Computed values

With r2SCAN, we obtain for La12YAl3 (space group P4/mmm) a width of hyperbolic range of 0.00 eV and a mean interband ε2 from 800 to 2500 nm of 54.
With r2SCAN, we obtain for Zn$_3$AgY$_2$ (space group Fmmm) a width of hyperbolic range of 0.00 eV and a mean interband ε2 from 800 to 2500 nm of 32.
Calculations on Ga$_4$AuMg$_5$ (space group P4/mmm) with r2SCAN yield a width of hyperbolic range of 0.00 eV and a mean interband ε2 from 800 to 2500 nm of 32.
Calculations on Rb3Ag2HgCl9 (space group P-3m1) with r2SCAN+rVV10 yield a width of hyperbolic range of 0.00 eV and a mean interband ε2 from 800 to 2500 nm of 4.9.
Calculations on NbSnTiO$_6$ (space group P-31c) with r2SCAN+U yield a width of hyperbolic range of 0.00 eV and a mean interband ε2 from 800 to 2500 nm of 6.5.
Calculations on Al$_2$Ga$_7$Y$_3$ (space group Cmmm) with r2SCAN yield a width of hyperbolic range of 0.00 eV and a mean interband ε2 from 800 to 2500 nm of 47.
Calculations on PtPd$_2$Sc$_4$ (space group R-3m) with r2SCAN yield a width of hyperbolic range of 0.00 eV and a mean interband ε2 from 800 to 2500 nm of 40.
Calculations on ZnPd$_4$Ca$_2$Sb$_3$ (space group P-4m2) with r2SCAN yield a width of hyperbolic range of 0.00 eV and a mean interband ε2 from 800 to 2500 nm of 29.